First-principles data

[MACE-MPA-0 (machine-learned potential)] ZnAu2CdBa (#22): max. Γ phonon freq. (computed cell) = 126.9 cm⁻¹
[optB86b-vdW] Mo4HfSe10 (#164), at the lattice parameters of HfSn4Se10: density of states within about 0.4 eV of the Fermi energy = 0.942 states/eV per atom, spin polarisation in the vicinity of the Fermi level = 14.64 %, largest local spin magnetic moment μ_spin = 0.859 μB
[HSE06+D3] LaFBr2 (P63/mmc), -0.75% uniaxial strain along [11-20]: strain averaged over the two transverse directions = 0.205 %
[DFT-LDA] Hf2S (P63/mmc): atomic volume = 18.4 A^3/atom